Simulation summary

transition-state theory on optB88-vdW//r2SCAN+rVV10 gives the reaction Ru(tmm)(CO)3 → Ru(tmm)(CO)2* + CO* (Ru(tmm)(CO)3 = tricarbonyl(trimethylenemethane)ruthenium) at a full inhibitor layer of hexanethiol (bound by HexSH → C6H13S* + ½ H2; 6.1 per nm²), less one molecule per cell, on clean copper (111) surface (at a gas pressure of 10 Pa, in a 1.48 nm² simulation cell) (remark: not checked against measurements; an unconfirmed saddle; the inhibitors move aside, over an unknown barrier; with estimated vibrations) a log10 of the forward rate constant from the adsorbed state (s⁻¹) at 250 °C of -17.4.

transition-state theory on optB88-vdW//r2SCAN+rVV10 predicts that the reaction Ru(tmm)(CO)3 → C7H5O3Ru* + H* (by C-H scission; Ru(tmm)(CO)3 = tricarbonyl(trimethylenemethane)ruthenium) at a full inhibitor layer of 1,2-ethanedithiol (bound by ethanedithiol → C2H5S2* + ½ H2; 3.2 per nm²) on clean ruthenium (0001) surface (at a gas pressure of 10 Pa, in a 1.57 nm² simulation cell) (remark: not checked against measurements; assumes that the H is carried off; with estimated vibrations) has a log10 of the site-normalized net reaction rate in s⁻¹ at 150 °C, with competing channels neglected of -8.1, a log10 of the site-normalized net reaction rate in s⁻¹ at 250 °C, with competing channels neglected of -6.8 and a log10 of the site-normalized net reaction rate in s⁻¹ at 350 °C, with competing channels neglected of -5.9.

transition-state theory on optB88-vdW//r2SCAN+rVV10 predicts that acetone adsorbed on amorphous HfO₂ surface with an OH density of 6.7 nm⁻² (at a gas pressure of 10 Pa, in a 1.19 nm² simulation cell) (remark: not checked against measurements; one patch of a glass that a learned potential made) has a log10(equilibrium coverage) of the molecularly adsorbed species at 250 °C, as a fraction of sites and with reactions neglected of -3.4.

optB88-vdW//r2SCAN+rVV10 gives ZrCl4 adsorbed on a full inhibitor layer of aniline (bound by aniline → C6H6N* + ½ H2; 2.7 per nm²), less one molecule per cell, on bare W(110) (1.48 nm² cell) (remark: not checked against measurements) a non-dissociative adsorption energy (negative if bound) of -2.73 eV.

rev-vdW-DF2//r2SCAN+rVV10 gives bis(ethylcyclopentadienyl)ruthenium adsorbed on a full inhibitor layer of (dimethylamino)dimethyl(octyl)silane (bound by SiMe2(nOct)(NMe2) → SiC12H28N* + ½ H2; 1.1 per nm²), less one molecule per cell, on bare TiN(100) (1.78 nm² cell) (remark: not checked against measurements; its electronic state is in doubt) a non-dissociative adsorption energy (negative if bound) of -1.09 eV.

transition-state theory on ωB97M-V//r2SCAN+rVV10 gives the reaction O-H* + Si(NCO)4 → O-Si(NCO)3* + HNCO on methylated a-SiO₂ slab modeling SiOCH, bearing 2.8 Si-CH₃ groups and 1.4 OH groups per nm² (at a gas pressure of 10 Pa, in a 1.45 nm² simulation cell) (remark: not checked against measurements; one patch of a glass that a learned potential made; the slab may have a lower form) an Arrhenius-form activation energy for release of the gaseous product from the surface at 250 °C of 0.38 eV and a log10[k_des(product) (s⁻¹)] at 250 °C of 11.6.

transition-state theory on r2SCAN+rVV10 predicts that the reaction C2H5O* → C2H5* + O* at a full inhibitor layer of ethanol (bound by EtOH → C2H5O* + H*; 5.1 per nm²) on bare TiSi₂(001) in the C54 phase (in-plane cell area 1.57 nm²) (remark: this method missed its lab check on layers' densities and losses; a lower path may exist; other bonds change too; the loss may only thin the layer; the product can fall back, so it assumes a further step that takes 1 s; the products may lie far above their lowest places; the slab has a lower form; with estimated vibrations) has a log10 of the site-normalized net reaction rate in s⁻¹ at 150 °C, with competing channels neglected of -5.6, a log10 of the site-normalized net reaction rate in s⁻¹ at 250 °C, with competing channels neglected of -1.9, a log10 of the site-normalized net reaction rate in s⁻¹ at 350 °C, with competing channels neglected of -0.3 and a log10 of the site-normalized net reaction rate in s⁻¹ at 450 °C, with competing channels neglected of -0.2.

optB88-vdW//r2SCAN+rVV10 predicts that HfCl4 adsorbed on a full inhibitor layer of octylphosphonic acid (bound by OctPO3H2 + NH2* → PC8H18O3* + NH3; 4.3 per nm²), less one molecule per cell, on amorphous Si3N4 with 4.3 NH2 and 4.3 NH per nm² (1.16 nm² cell) (remark: not checked against measurements; one patch of a glass that a learned potential made; the reference layer relaxed to a lower form; the slab has a lower form) has a non-dissociative adsorption energy (negative if bound) of -0.50 eV.